DFT results

Calculations on a Ca–Ca defect pair (Ca_Al–Ca_Al) in aluminum nitride (AlN) (charge -1, spin 1/2, about Cs symmetry, nucleus: N with 2 Al at 1.84 Å and 2 Ca at 2.21 to 2.27 Å, with the most spin) with PBEsol on HSE06 geometries yield an a_iso(¹⁴N) of 11.8 MHz, a nitrogen-14 anisotropic hyperfine parameter (A∥ − a)/2 of 27.1 MHz, a ¹⁴N nuclear quadrupole coupling constant of 4.44 MHz and a Voronoi spin population of the atom of 0.595 electrons. Calculations on a F–Li defect pair (Fᵢ–Li_Ga) in gallium nitride (GaN) (charge -2, spin 1/2, about Cs symmetry, nucleus: N with 4 Ga at 1.93 to 1.97 Å, 2.76 Å from the atom with the most spin) with r2SCAN on HSE06 geometries (remark: in a test radical the isotropic part was over 25% off the all-electron value) yield an a_iso(¹⁴N) of 14.7 MHz and a nitrogen-14 anisotropic hyperfine parameter (A∥ − a)/2 of 3.93 MHz.